First-principles data

## Mg2RhIn (Cmcm, #63)
SCAN+rVV10 results
remark: doubtful: it includes the strain energy of another functional's geometry
energy of mixing from Rh3In and Mg3In in the P63/mmc structure: -281.9 meV/atom